Simulation summary

We ran DFT-r2SCAN on NaPt3B2 [P6/mmm, no. 191] and found that its crystal density is 12.82 g/cm^3, its energy relative to the most stable decomposition products is 78 meV per atom, its cohesion energy is 5.46 eV/atom and its density of states at the Fermi level is 0.23 per eV per atom.

We ran r²SCAN+rVV10 on Cs3PtH [Pm-3m] and found that its crystal density is 5.82 g/cm^3, its energy relative to the most stable decomposition products is 142 meV per atom and its cohesion energy is 2.25 eV/atom.